formula, space group, case, functional, remark, result
α-Al2O3, -, "Zr_Al–Ge_Al center, charge +1, spin 1/2, about C3 symmetry, nucleus: Al with 6 O at 1.83 to 1.98 Å, 3.41 Å from the atom with the most spin, mean of 3 alike", DD-PBE0 on HSE06 geometries, this charge is never the stable one, e²qQ/h of ²⁷Al 2.92 MHz; spin-up minus spin-down electron count in the atom's Voronoi cell 0.002 electrons
wurtzite AlN, P6_3mc, "V_N–Si_Al center, charge -1, spin 1/2, about Cs symmetry, nucleus: Al with 4 N at 1.89 to 1.91 Å, 3.33 Å from the atom with the most spin, mean of 2 alike", DFT-HSE06, -, e²qQ/h of ²⁷Al -2.40 MHz; quadrupole asymmetry parameter 0.81; spin-up minus spin-down electron count in the atom's Voronoi cell 0.006 electrons; integrated s spin density inside the atomic PAW sphere 0.002 electrons; p-projected spin magnetization within the atom's PAW sphere 0.002 electrons